Calculated properties

With r2SCAN+rVV10, we obtain for the reaction MoH(C5H5)2* + H2 → MoH2(C5H5)* + CpH on β-Si3N4(0001) with 6.0 OH and 6.0 NH per nm², carrying the product of O-H* + MoCp2H2 → O-MoH(C5H5)2* + H2 (1.50 nm² surface unit cell) (remark: the slab has a lower form) a newly formed Mo-H bond length in the product of 1.68 Å.
With r2SCAN+rVV10, we obtain for the reaction Mo(C6H6)(C6H6·H)* + H2 → Mo(C6H6·H)(H2)* + C6H6 (with the co-reactant's H-H bond parted) on methylated amorphous SiO2 (a model of SiOCH), with 2.8 Si-CH3 and 1.4 OH per nm², carrying the product of O-H* + Mo(C6H6)2 → O-Mo(C6H6)(C6H6·H)* (1.45 nm² surface unit cell) (remark: one patch of a glass that a learned potential made; the slab may have a lower form) a newly formed Mo-H bond length in the product of 1.67 Å.
Calculations on the reaction MoOCl(μ-O)* + H2 → MoHO(μ-O)* + HCl on Si(100)-(2×1), with one H on each dimer atom, carrying the product of Si-H* + MoO2Cl2 → Si-MoO2Cl* + HCl (with one of its O inserted into a bond of the surface) (1.18 nm² surface unit cell) with r2SCAN+rVV10 (remark: the precursor's own reaction is doubtful) yield a newly formed Mo-H bond length in the product of 1.73 Å.
With r2SCAN+rVV10, we obtain for the reaction Mo(NtBu)2(NMe2)* + H2 → MoH(NtBu)2* + HNMe2 on amorphous WO3 with 4.1 OH per nm² (a model of tungsten's native oxide), carrying the product of O-H* + Mo(NtBu)2(NMe2)2 → O-Mo(NtBu)2(NMe2)* + HNMe2 (1.46 nm² surface unit cell) (remark: one patch of a glass that a learned potential made; the precursor's own reaction is doubtful) a newly formed Mo-H bond length in the product of 1.72 Å.
With r2SCAN+rVV10, we obtain for the reaction MoO(OH)(acac)2* + H2 → MoHO(OH)(acac)* + Hacac on AlN(0001), with NH2 on three in four of the top Al atoms and NH3 on the rest, carrying the product of N-H* + MoO2(acac)2 → N-MoO(OH)(acac)2* (1.00 nm² surface unit cell) (remark: the polar slab has an unscreened field; the precursor's own reaction is doubtful) a newly formed Mo-H bond length in the product of 1.73 Å.
With r2SCAN+rVV10, we obtain for the reaction MoOCl3* + H2 → MoHOCl2* + HCl on Cu2O(100) with 5.6 bridging OH per nm² (a model of copper's native oxide), carrying the product of O-H* + MoOCl4 → O-MoOCl3* + HCl (1.43 nm² cell) (remark: the precursor's own reaction is doubtful) a newly formed Mo-H bond length in the product of 1.70 Å.
Calculations on the reaction MoF5* + H2 → MoHF4* + HF on TiN(111) with the next layer's N sites all occupied by O, H on one in three O, and the product of MoF6 reacting at O-H* to give O-MoF5* and HF (0.93 nm² surface unit cell) with r2SCAN+rVV10 yield a newly formed Mo-H bond length in the product of 1.67 Å.
With r2SCAN+rVV10, we obtain for the reaction MoO2Br* + H2 → MoHO2* + HBr on disordered RuO2 layer on Ru(0001), with 3.8 OH per nm² (a model of ruthenium's native oxide), carrying the product of O-H* + MoO2Br2 → O-MoO2Br* + HBr (1.57 nm² surface unit cell) (remark: one patch of a glass that a learned potential made) a newly formed Mo-H bond length in the product of 1.71 Å.
With r2SCAN+rVV10, we obtain for the reaction MoOF3* + H2 → MoHOF2* + HF on amorphous HfO2 with 6.7 OH per nm², carrying the product of O-H* + MoOF4 → O-MoOF3* + HF (1.19 nm² cell) (remark: one patch of a glass that a learned potential made; the precursor's own reaction is doubtful) a newly formed Mo-H bond length in the product of 1.72 Å.